Simulation summary

* Ba<sub>2</sub>CuAg<sub>3</sub>O<sub>4</sub> (C2/m): HSE06 hybrid DFT volumetric mass density 6.584 g/cm^3, nearest-neighbor distance averaged over all atoms 2.094 Å, cell length a 11.87 Å, b lattice parameter 6.014 Å, c-axis lattice parameter 5.781 Å, angle β between the conventional lattice vectors a and c 117.5 °
* CsAuCdSe<sub>2</sub> (Cmme): r²SCAN+D3(BJ)-ATM (remark: doubtful: it includes the strain energy of another functional's geometry) formation energy per atom -0.9 eV per atom
* LaLuCu<sub>2</sub>O<sub>2</sub>Se<sub>2</sub> (P4mm), -2.4% strain along [100], no Poisson relaxation: r2SCAN meta-GGA calculated band gap 1.5 eV
* RbAuS<sub>2</sub> (P4/mbm): DFT (PBEsol) formation energy per atom -0.6 eV per atom
* SrCuO<sub>2</sub> (Cmcm), under 2.5 GPa pressure: r²SCAN+SOC DOS within ~0.2 eV of E<sub>F</sub> 0.167 states/eV per atom
* CoCd<sub>2</sub>O<sub>3</sub> (Cc): r2SCAN meta-GGA (remark: not the ground state) formation energy per atom -1.1 eV per atom
* MgYIr<sub>2</sub>Ga<sub>2</sub> (P-3m1): LDA+SOC DOS within ~0.2 eV of E<sub>F</sub> 0.311 states/eV per atom
* YCuMnGe<sub>2</sub> (I-4m2), uniaxial strain ε = +0.75% along [110]: MACE-MPA-0 (machine-learned potential) lowest ω<sub>opt</sub>(Γ) (< 0 if imaginary) 93.32 cm^-1
* In<sub>2</sub>NP (P3m1), under 1 GPa pressure: PET-OMAD-S (machine-learned potential) lowest ω<sub>opt</sub>(Γ) (< 0 if imaginary) 29.47 cm^-1
* Ba<sub>3</sub>Lu<sub>2</sub>Se<sub>6</sub> (I4/mmm): MACE-MPA-0 (machine-learned potential) mean atomic volume 34 Å3/atom
* In<sub>2</sub>Al<sub>3</sub>P<sub>4</sub>As (R3m): DFT (PBEsol) formation energy per atom -0.4 eV per atom
* N₄NbTiW₂ (Amm2): HSE06 hybrid DFT formation energy per atom -0.9 eV per atom
* YScPdAg (Amm2): PET-OMat-S (machine-learned potential) isotropic shear modulus μ (Hill approximation) 22.55 GPa, polycrystalline Young's modulus (Hill) 61.58 GPa, ν (Hill average) 0.365, v<sub>L</sub> (polycrystal) 4.006 km s⁻¹, speed of sound (shear waves, polycrystal) 1.845 km s⁻¹, Debye temperature from elastic wave velocities 221.5 K
* Fr<sub>3</sub>ScF<sub>6</sub> (I4/m): DFT (PBEsol) mean atomic volume 23 Å3/atom
* RuIrGe<sub>2</sub> (Pmc2<sub>1</sub>): SevenNet-l3i5 (machine-learned potential) isotropic shear modulus μ (Hill approximation) 55.14 GPa, polycrystalline Young's modulus (Hill) 150.9 GPa, ν (Hill average) 0.368, v<sub>L</sub> (polycrystal) 4.720 km s⁻¹, speed of sound (shear waves, polycrystal) 2.157 km s⁻¹, Debye temperature from elastic wave velocities 291.2 K
* Pd2In3 (P-3m1), -2.4% biaxial strain in the (0001) plane: TM DOS within ~0.2 eV of E<sub>F</sub> 0.267 states/eV per atom